{"formula": "Hf2CoCu3Al2", "sg": "P3m1", "case": "Ni substituting for Cu (next to 3 Al, 3 Co, 1 Cu and 4 Hf), 1 in 12", "xc": "DFT-LDA", "remark": "doubtful: it includes the strain energy of another functional's geometry", "substitutional energy [eV]": -0.74}